LiNbO2 (lithium niobite) (space group No. 187); r2SCAN; rigidity modulus 90 GPa; E 228 GPa
ZrNbGa4 (space group No. 26); r2SCAN; rigidity modulus 81 GPa; E 200 GPa
BaThCuZnSi2 (space group No. 11); r2SCAN; rigidity modulus 45 GPa; E 112 GPa
Cu2WMoO8 (space group P-1); r2SCAN; rigidity modulus 55 GPa; E 142 GPa